DFT results

compound & space group & case & theory & remark & density of states within about 0.4 eV of the Fermi energy [states/eV per atom] & spin polarisation in the vicinity of the Fermi level [%] & total spin moment per cell [μ_B] & largest local spin magnetic moment μ_spin [μ_B] \\
\hline
FeSe & No. 129 & substitutional chlorine on the selenium site, 25% Cl & LAK & doubtful: the cells may be in different spin or electronic states, so their differences needn't come from the stated change & 0.618 & -16.55 & 11.76 & 2.935 \\